First-principles data

RbNaLiAsCl6 (space group R3) by LAK (remark: doubtful: it includes the strain energy of another functional's geometry) => energy of mixing ΔE$_{mix}$ (reference states: RbLi$_{2}$AsCl$_{6}$ and RbNa$_{2}$AsCl$_{6}$, both in space group R$\bar{3}$) 2.880 meV atom⁻¹